Computed values

With DFT-PBEsol, we obtain for a (10-10)-oriented surface of trigonal Bi5Au3Sb (#157) (5.9 Å slab) a D(E) averaged from about 0.2 eV below to about 0.2 eV above EF of 0.502 states/eV per atom.
With DFT-PBEsol, we obtain for the (100) surface of Y2ZrP3 (I4/mmm) (3.9 Å film) a work function φ of 3.38 eV.